[PBEsol] ZrSn2O6 (P-31m) (remark: doubtful): harmonic mean of the directional hole effective masses = 1.257 m₀
[rVV10] trigonal Ga2SeS (P3m1): mean atomic volume = 24.0 Å³ per atom